DFT results

| Formula | Symmetry | Case | Method | Remark | Result |
|---|---|---|---|---|---|
| ordered Ta0.5Nb0.5VN2 | Pmm2 | - | HSE | - | electronic density of states near the Fermi level (within about 0.2 eV) 0.038 states/eV per atom |
| Pd3Au | I4/mmm | - | HSE | - | electronic density of states near the Fermi level (within about 0.2 eV) 0.915 states/eV per atom; average vF 4.018 10⁵ m/s |
| Mg6CuGa | I4/mmm | - | LAK | - | electronic density of states near the Fermi level (within about 0.2 eV) 0.317 states/eV per atom |
| InRhTe2 | R-3m | using the AuRhTe2 cell parameters | r²SCAN | - | electronic density of states near the Fermi level (within about 0.2 eV) 0.410 states/eV per atom; average vF 5.789 10⁵ m/s; unscreened plasma energy averaged over polarisation directions 4.079 eV; in-plane Drude plasma frequency 4.518 eV; bare c-axis plasma frequency ωp,c 3.014 eV; direction-averaged ρλ 20.53 10⁻¹⁶ Ω m² |
| Zr4AgZn | P4/mmm | - | rMS-RPBEl | - | electronic density of states near the Fermi level (within about 0.2 eV) 0.806 states/eV per atom |
| Na2SnSTe2 | P3m1 | - | MVS | doubtful | electronic density of states near the Fermi level (within about 0.2 eV) 0.510 states/eV per atom |
| TiW6Ga | Amm2 | - | GGA-PBEsol | doubtful: the average over energy may be far from the value at the Fermi level itself, and can even change the other way | electronic density of states near the Fermi level (within about 0.2 eV) 0.730 states/eV per atom |
| La2GeSi | Pmc21 | - | rev-vdW-DF2 | - | electronic density of states near the Fermi level (within about 0.2 eV) 0.877 states/eV per atom |
| TiNiCu2 | P4/nmm | - | HSE | - | electronic density of states near the Fermi level (within about 0.2 eV) 0.343 states/eV per atom |
| ScMgLa2 | Pmm2 | - | r2SCAN+SOC | - | electronic density of states near the Fermi level (within about 0.2 eV) 1.344 states/eV per atom; average vF 2.367 10⁵ m/s |
| VCo2Zn | P4/mmm | +1.5% shear strain between [110] and [001] | WC | - | electronic density of states near the Fermi level (within about 0.2 eV) 1.251 states/eV per atom; average vF 1.591 10⁵ m/s |
| HfTiSe4 | P2/m | +2% biaxial strain in the (100) plane, other dimensions held | LDA | - | electronic density of states near the Fermi level (within about 0.2 eV) 0.257 states/eV per atom; ΔE vs. the undeformed cell 7.269 meV atom⁻¹; mean in-plane stress σ∥ (positive = tensile) 2.754 GPa |